compound, space group, system, theory, γ_surf [J m⁻²]
Pb15RhS32, P1, (001) surface, r²SCAN, 0.29